Calculations on Zn substituting for Al in NiAl2 (I4/mmm) (1 in 18) with rev-vdW-DF2 yield a density of states within about 0.4 eV of the Fermi level of 0.260 states/eV per atom.
With PET-OMat-S (machine-learned potential), we obtain for the (010) surface of Sb4Se3Te3 (C2/m) (6.2 Å film) a surface energy of 0.33 J/m2.
With PBEsol, we obtain for the (11-20) surface of CdHg4S5 (R3m) (8.3 Å film) a surface energy of 0.26 J/m2.
With revPBE, we obtain for the NbAlO$_{4}$ (010) surface (Pbcn, no. 60) (t$_{film}$ = 11.3 Å) a calculated band gap of 2.67 eV.